Simulation summary

| Compound | Method | Remark | Result |
|---|---|---|---|
| film of cubic KMgF3(110) on rhombohedral RbNdO2(10-14) | r2SCAN+rVV10 | - | work of separation 0.434 J/m2; minimum atom–atom distance between film and substrate 2.52 angstrom; interfacial dipole 1.25 eV |
| Zr(0001) on LaScO3(100) (orthorhombic perovskite structure) | r2SCAN+rVV10 | this method failed a lab check: a work of adhesion's change between two substrates | work of separation 2.09 J/m2; effective work of adhesion min(W_sep, 2γ_metal) 2.09 J/m2; wetting angle 85.8 deg |
| P42/mnm IrO2(110) on P-3m1 MgCl2(0001) | r2SCAN+rVV10 | this method failed a lab check: work of separation | work of separation 0.303 J/m2 |
| Fm-3m KH(100) on R-3m Ba2NF(10-14) | r2SCAN+rVV10 | - | work of separation 0.583 J/m2; minimum atom–atom distance between film and substrate 2.76 angstrom; interfacial dipole -0.255 eV |
| film of cubic LiI(100) on hexagonal CdSe(10-10) | r2SCAN+rVV10 | - | work of separation 0.335 J/m2; minimum atom–atom distance between film and substrate 2.52 angstrom; interfacial dipole -0.620 eV |
| film of tetragonal MgF2(100) on rhombohedral AlF3(01-12) | r2SCAN+rVV10 | - | work of separation 1.26 J/m2; minimum atom–atom distance between film and substrate 1.85 angstrom; interfacial dipole -2.00 eV |
| film of rhombohedral CaPtF6(11-20) on cubic PbS(100) | r2SCAN+rVV10 | - | work of separation 0.384 J/m2; minimum atom–atom distance between film and substrate 2.70 angstrom; interfacial dipole 1.28 eV |
| W(110)/anti-CdI2-structured Nb2C(01−11) | r2SCAN+rVV10 | - | work of separation 4.87 J/m2; effective work of adhesion min(W_sep, 2γ_metal) 4.87 J/m2; wetting angle 75.8 deg; interfacial distance 1.84 angstrom |